First-principles data

TiSn$_3$S$_7$Se [P3m1, No. 156] was studied in r²SCAN+rVV10, where its E$_f$ equals -0.78 eV/atom.
Within r²SCAN+rVV10, NbTi$_3$C$_4$ [Pmmm, No. 47] (+1.2% biaxial strain in the (001) plane) (remark: doubtful: the k-mesh, or the interpolation on it, may be too coarse) is found to have a density of states N(E) averaged over approximately E$_F$ ± 0.2 eV of 0.225 states/eV per atom.
Within PET-OMat-S (machine-learned potential), Re$_2$HgGa [P4/mmm, No. 123] is found to have an E$_f$ of 0.70 eV/atom.
Within HSE06@PBE, GeBi$_3$SbS$_7$ [P3m1, No. 156] is found to have a calculated smallest direct gap of 0.968 eV.